{"formula": "tetragonal Fe2CoMn(110) surface", "sg": "P4/mmm, No. 123", "case": "5.9-Å-thick slab", "xc": "r²SCAN", "work function [eV]": 4.8}